First-principles data

| formula | space group | case | functional | result | experimental value |
|---|---|---|---|---|---|
| cubic Cu3TaTe4 | #215 | - | an optimally tuned hybrid (PBE-based, with a spin-orbit correction) | calculated band gap indirectness (E_dir − E_g) from the optimally tuned hybrid 0.62 eV | - |
| monoclinic ZnBe2Te3 | #9 | - | r²SCAN | incompressibility 56 GPa | - |
| Ac2MnO5 | Pnma | temperature: 500 | r²SCAN | 4ph scattering rate Γ_4ph normalised by the total rate for heat-carrying modes at 500 K (BTE with r2SCAN force constants) 13.2 %; phonon mean free path at 50% cumulative lattice thermal conductivity at 500 K (BTE, r2SCAN) 3.8 nm | - |
| triclinic Ca6MnAl(BO3)6 | #2 | - | r²SCAN+U | average volume per atom 10.5 Å³/atom | - |
| NbAu3 | I4/mmm | - | r²SCAN+rVV10 | formation energy -0.04 eV per atom | - |
| trigonal PbAs2O6 | #162 | (11-22)-oriented surface | r²SCAN | surface energy per unit area 0.56 J/m² | - |
| tetragonal CuGa2AsTe2 | #119 | - | HSE | calculated direct band gap 0.94 eV; calculated band gap including spin-orbit coupling 0.75 eV | - |
| tetragonal MnCoAl2 | #123 | - | r²SCAN | formation energy -0.41 eV per atom | - |
| rhombohedral TmTaC2 | #166 | - | r²SCAN | average volume per atom 12.7 Å³/atom | - |
| orthorhombic CaSn2O3 | #62 | - | HSE06+D3 | average volume per atom 17.2 Å³/atom | - |
| tetragonal ZnBeTe2 | #122 | temperature: 600, bands: hse06, carriers: electrons, doping: 19 | AMSET without the carriers' screening of phonons (r²SCAN's bands fitted to HSE06's, with spin-orbit coupling) | S (AMSET, n_e = 10¹⁹ cm⁻³, T = 600 K) -374 μV/K; (S²σ)_max (n-type, T = 600 K, AMSET) 40.2 μW/(cm K²); AMSET-calculated best-axis power factor (PF) at 600 K, maximized over electron concentration 42.9 μW/(cm K²); thermoelectric power factor (PF) anisotropy ratio, best/worst axis, with electron doping optimised for the best axis (AMSET, T = 600 K) 1.2; maximum figure of merit zT under electron doping at 600 K using an assumed lattice thermal conductivity 0.70 | - |
| orthorhombic Zr2TiN3 | #71 | - | r²SCAN | incompressibility 265 GPa | - |
| monoclinic In2Te2S | #9 | wavelength: 405, thickness: 500, diameter: 20, bias: 1.2, gap: G0W0, bands: semilocal | AMSET (on r²SCAN's bands) | electron mobility in the photodiode 151.6 cm2/V·s; photodiode hole mobility μ_h 25.1 cm2/V·s | - |
| tetragonal NbNiSi2 | #129 | - | r²SCAN | average volume per atom 13.7 Å³/atom | - |
| monoclinic Zr6C2N | #12 | - | r²SCAN | volumetric mass density 6.37 g/cm3; signed distance to the hull of all other phases (positive above) 49 meV/atom; cohesive energy 6.94 eV per atom; density of states at the Fermi energy 0.74 per eV per atom | - |
| eta-carbide Mo3Mn3C | - | - | r²SCAN | average volume per atom 12.9 Å³/atom | - |
| rhombohedral Lu6WO12 | #148 | - | r²SCAN+rVV10 | average volume per atom 12.8 Å³/atom | - |
| tetragonal GeS2 | #122 | - | TASK | calculated E_g^dir − E_g (TASK) 0.14 eV | - |
| CdSb2F8 | C2/c | carriers: electrons | HSE06 with spin-orbit coupling where it matters, at 300 K | density of states effective mass for electrons m_de with the HSE06 hybrid functional 1.00 m₀ | - |
| hexagonal close-packed V | - | - | r²SCAN | calculated electronic band gap 0.00 eV | V (Im-3m): band gap = 0 eV (a metal, no gap) |
| monoclinic Ca2TaMoO6 | #14 | temperature: 300, grain: 50, mass of: Ca, mass: 89.0 | Boltzmann equation in r²SCAN+U, with Ca's mass set to 89 | mean relative phonon linewidth at 300 K (BTE, r2SCAN+U, one element's mass changed) 2.16 %; off-diagonal fraction of the phonon thermal conductivity at 300 K in an r2SCAN+U BTE calculation with the mass of one atomic species changed 7.25 %; relative contribution of four-phonon processes to the scattering of heat-carrying modes at 300 K, from the r²SCAN+U Boltzmann transport equation with the atomic mass of one element modified 7.4 %; Λ_50 at 300 K (phonon BTE, r2SCAN+U, mass of one element changed) 68.5 nm | - |
| rhombohedral Pd3Ge4 | #166 | - | r²SCAN+rVV10 | calculated electronic band gap 0.00 eV | - |
| AcHf2N3 | P-3m1 | (01-13) surface | r²SCAN | vacuum work function 2.27 eV | - |
| tetragonal BeAl2SiN4 | #121 | (101)-oriented surface | r²SCAN | surface energy per unit area 3.06 J/m² | - |